First-principles data

| Compound | Space group | Case | Method | Quadrupole coupling eQVzz/h of ⁶⁹Ga [MHz] | Net spin on the atom (in its Voronoi cell) [electrons] |
|---|---|---|---|---|---|
| wurtzite GaN | P63mc | Sb on Ga's site, charge +1, spin 1/2, about C3v symmetry, nucleus: Ga with 4 N at 1.94 to 1.98 Å, 7.34 Å from the atom with the most spin | PBEsol on HSE06 geometries | 8.53 | 0.001 |